monoclinic Co3 Ni2 [C2/m, monoclinic]
functional: PET-OMat-S (machine-learned potential)
formation enthalpy: 0.00 eV atom⁻¹

trigonal Ge1 O6 Si1 Sn1 [P312, trigonal]
functional: RPA@r2SCAN
formation enthalpy: -2.23 eV atom⁻¹

scheelite-type LuVO4 [I41/a, tetragonal]
functional: optB86b-vdW
formation enthalpy: -3.19 eV atom⁻¹

cubic In1 Pd1 Ti6 [Pm-3, cubic]
functional: mBEEF
formation enthalpy: -0.30 eV atom⁻¹

tetragonal C3 Ge2 Pb5 [I-4m2, tetragonal]
functional: WC
formation enthalpy: 1.10 eV atom⁻¹

hexagonal Al1 Ir1 Zr1 [P63/mmc, hexagonal]
functional: PET-OMat-S (machine-learned potential)
formation enthalpy: -0.71 eV atom⁻¹

Rb2SrO2 [P-3m1]
functional: DFT (r2SCAN)
formation enthalpy: -1.78 eV atom⁻¹

rhombohedral C1 Sc3 [R-3c, rhombohedral]
functional: DFT (r2SCAN)
formation enthalpy: -0.37 eV atom⁻¹